DFT results

When MoFe2Pt3 in P4/mmm is calculated with WC, the theoretical band gap is 0.00 eV. When a (100)-oriented AlIn4P2Sb3 surface in C2 (14.6 Å film) is calculated with HSE06, the theoretical band gap is 1.34 eV. When a (001)-oriented MgB4 surface in Pnma (11.1 Å film) is calculated with TPSS, the theoretical band gap is 0.00 eV. When monteponite (CdO) is calculated with PBEsol+D3, the theoretical band gap is 0.00 eV. Measurements on CdO (Fm-3m) find an optical gap of 2.29 eV (polycrystal, direct, Burstein-shifted, electron concentration 0.9 to 1.6e20 cm-3, photocurrent quantum yield spectra). We ran HSE06 on a (10-10)-oriented AcNaPo2 surface in R-3m (8.3 Å film) and found that its theoretical band gap is 1.69 eV. When CdI2-type VBr2 in P-3m1 is calculated with LAK (remark: not the ground state), the theoretical band gap is 2.49 eV. We ran HSE06@PBE on a (010)-oriented ordered Ge0.5Si0.5O2 surface in Pc (14.2 Å film) and found that its theoretical band gap is 4.95 eV. We ran HSE06 on a (100)-oriented AgYSe2 surface in P-421m (9.9 Å film) and found that its theoretical band gap is 2.39 eV. We ran HSEsol on Cu4Sb4Se3STe4 in Pm and found that its theoretical band gap is 0.78 eV. We ran HSE06 on a slab model of the (100) surface of IrCaP (about 8 Å thick (on the ordered crystal's own axes), with La for the outermost Ca) and found that its theoretical band gap is 0.00 eV. We ran HSE06 on Fe4CoPt2Ni in P4mm and found that its theoretical band gap is 0.00 eV. When a slab model of the (110) surface of AlNiLaMg (about 8 Å thick (on the ordered crystal's own axes)) is calculated with HSE06, the theoretical band gap is 0.00 eV. When CdGePAs in Cc is calculated with PBE0, the theoretical band gap is 1.73 eV. When the (001) surface of Sc3MnC3 in Cmcm (9.3 Å film) is calculated with HSE06, the theoretical band gap is 0.00 eV. We ran HSE06 on a (100)-oriented AgPd2Ti2 surface in P4/mbm (7.4 Å film) and found that its theoretical band gap is 0.00 eV. We ran PBEsol on a (11-20)-oriented Pd2ZrLaSb2 surface in P-3m1 (9.1 Å film) and found that its theoretical band gap is 0.00 eV. We ran PBEsol on La2Ni4Sb2CN in C2/m and found that its theoretical band gap is 0.00 eV. When CdAgNaSe2 in P3m1 is calculated with OFR2 (remark: doubtful: so small a gap may close between the k-points), the theoretical band gap is 0.03 eV. We ran PBEsol on In4B4P2SbAs5 in I-42m and found that its theoretical band gap is 0.00 eV. We ran HSE06 on a (10-10)-oriented Pd3Mo surface in R-3m (7.9 Å film) and found that its theoretical band gap is 0.00 eV. When a (100) film of HgTlCl (about 9 Å thick (on the ordered crystal's own axes), with I for the outermost Cl) is calculated with SCAN+rVV10, the theoretical band gap is 1.35 eV. We ran HSE03 on the (100) surface of AgBiSF2 in Cmcm (7.6 Å film) (remark: doubtful: the cells may differ in a second way, such as a distortion that only some of them made, so their differences needn't come from the stated change) and found that its theoretical band gap is 3.73 eV. When a (010)-oriented AgW surface in Cmme (8.9 Å film) is calculated with HSE06, the theoretical band gap is 0.00 eV. When a (100)-oriented ordered GaAs0.5Sb0.5 surface in P21 (11.4 Å film) is calculated with HISS+SOC, the theoretical band gap is 0.00 eV. As measured, bulk GaAs0.5Sb0.5 (alloy, F-43m) has a band gap of 0.81 eV.